First-principles data

We ran r²SCAN, with a whole hole on Ti3NbMn6Al2 intermetallic (space group No. 156) (element: Al, hole: whole) and found that its Al K-edge XANES first-peak cross section (full core hole) is 0.078 Mb.
When Br3Cs4Si (space group No. 111) is calculated with HSE, the computed band gap is 1.5 eV.
When iron aluminum chromium oxide (FeAlCr2O6) (space group No. 146) is calculated with r²SCAN+U, the computed smallest direct gap is 2.02 eV.
When Ba2CuO2(BO3) (space group P21/m) is calculated with r²SCAN, the computed band gap is 0.5 eV.
We ran r²SCAN on calcium zirconium arsenide (Ca3Zr4As3) (space group No. 11) and found that its volumetric mass density is 4.76 g/cc, its formation energy with respect to competing phases is 374 meV per atom, its crystal binding energy relative to isolated atoms is 4.42 eV/atom and its density of states at the Fermi level is 0.30 per eV per atom.
When the (102) face of Mn2CuGa intermetallic (space group No. 123) is calculated with r²SCAN, the electron work function is 4.3 eV.
When sodium vanadium tungsten iodide (NaVWI6) (space group No. 84) is calculated with r²SCAN+U+rVV10, the formation enthalpy is -0.6 eV/atom.
When magnesium vanadium oxide (Mg3V2O5) (space group No. 12) (double counting: following, kelvin: 600) is calculated with r²SCAN+DMFT at 600 K, paramagnetic, the DMFT gap in the paramagnetic phase is 3.2 eV, the largest PM-state long-lived site magnetic moment along one axis calculated with DMFT is 2.90 μ_B and the largest equal-time local moment ⟨m_z²⟩^(1/2) from dynamical mean-field theory (DMFT) is 2.97 μ_B.
When the (100) face of S2Sb2Te (space group No. 13) is calculated with r²SCAN+rVV10, the E_vac − E_VBM is 5.4 eV.
We ran r²SCAN+rVV10 on As2Cd4FI (space group No. 121) and found that its bulk modulus K is 39 GPa.
When barium titanium selenide (BaTi2Se5) (space group No. 2) is calculated with r²SCAN, the magnetization M is 0.0 μB per atom.
We ran r²SCAN+U on copper vanadium oxide (Cu2V2O7) (space group No. 43) and found that its largest altermagnetic band splitting is 0.11 eV, its average altermagnetic spin splitting is 0.015 eV and its energy of the lowest non-altermagnetic order relative to the lowest altermagnetic order is 2.2 meV per magnetic atom.
We ran HSE on AcNiSb (space group F-43m) and found that its computed smallest direct gap is 1.33 eV and its computed E_g^SOC is 0.61 eV.
When Ba2HfOS3 (space group No. 129) is calculated with r²SCAN, the magnetization M is 0.0 μB per atom.
When calcium cobalt oxide (Ca2CoO4) (space group No. 70) is calculated with r²SCAN, the maximum local magnetic moment is 2.96 μ_B, the magnetic polarization J is 0.00 T and the lowest energy among non-FM spin configurations, referenced to FM is -36 meV per magnetic atom.
We ran r²SCAN on AgAlTi2O6 (space group Pm) and found that its magnetization M is 0.0 μB per atom.
We ran r²SCAN on the (101) face of bismuth manganese oxide (Bi5Mn7O18) (space group No. 2) and found that its E_vac − E_VBM is 5.3 eV.
When the (001) face of cobalt telluride (CoTe2) (space group No. 61) is calculated with r²SCAN+rVV10, the surface formation energy is 0.6 J m-2.
We ran r²SCAN on Rb3OI (space group Pm-3m) and found that its volumetric mass density is 3.82 g/cc, its formation energy with respect to competing phases is 11 meV per atom and its crystal binding energy relative to isolated atoms is 2.63 eV/atom.
When yttrium copper antimonide (YCu3Sb2) (space group No. 164) (spin polarisation off) is calculated with r²SCAN+rVV10, the volumetric mass density is 7.71 g/cc, the crystal binding energy relative to isolated atoms is 4.09 eV/atom and the density of states at the Fermi level is 0.085 per eV per atom.
We ran r²SCAN on tetragonal Fe3B (space group I-4) and found that its modulus of rigidity is 95 GPa and its Young modulus is 245 GPa. In the lab, Fe3B (amorphous) shows a Young's modulus of 185 GPa (at magnetic saturation).
When 6H-BaO3Tc is calculated with r²SCAN, the formation enthalpy is -2.4 eV/atom.
When Cu2RhIrRe2S8 (space group P-1) is calculated with HSE, the average volume per atom is 18 Å³/atom.
When the (111) face of titanium chromium carbide (Ti12Cr12C5) (space group No. 216) is calculated with r²SCAN, the surface formation energy is 1.9 J m-2.
When tin iridium oxide (SnIr2O7) (space group No. 14) is calculated with r²SCAN+rVV10, the average volume per atom is 11 Å³/atom.
When AgNbS4Si (space group No. 38) is calculated with r²SCAN+rVV10, the maximum local magnetic moment is 0.28 μ_B, the magnetic polarization J is 0.00 T, the absolute value of the spin polarization at E_F is 1 % and the lowest energy among non-FM spin configurations, referenced to FM is -13 meV per magnetic atom.
We ran r²SCAN on cadmium iridium oxide (Cd3IrO6) (space group No. 13) and found that its volumetric mass density is 8.35 g/cc, its formation energy with respect to competing phases is 55 meV per atom and its crystal binding energy relative to isolated atoms is 3.76 eV/atom.
When MgMnN2 (space group I-42d) is calculated with r²SCAN, the average volume per atom is 12 Å³/atom.
We ran PBEsol+DMFT at 600 K with a fixed double counting on niobium vanadium sulfide (NbVS6) (space group No. 6) (double counting: fixed, bands: pbesol, kelvin: 600) and found that its minimum of the magnetic-ion character at the VBM and at the CBM (DMFT, 0 if gapless or if the gap is set by a wide band) is 0.00 %.
We ran r²SCAN on bismuth ruthenium technetium oxide (BiRuTcO6) (space group No. 163) and found that its computed smallest direct gap is 0.26 eV.
We ran r²SCAN+U+rVV10 on gallium tin vanadium oxide (Ga2SnVO4) (space group No. 1) and found that its magnetization M is 0.0 μB per atom.
When vanadium ruthenium silicide (VRu8Si7) (space group No. 221) is calculated with r²SCAN, the bulk modulus K is 279 GPa.